Within DFT-r2SCAN, Ba2SeO5 [Pnma] is found to have a V/N of 15.6 Å³ per atom.

Y6MgSi2Se14 [P3] was studied in diffusion Monte Carlo on cohesion (with LDA's fixed nodes, against r2SCAN), where its DMC correction to the cohesive energy equals 0.14 eV per atom.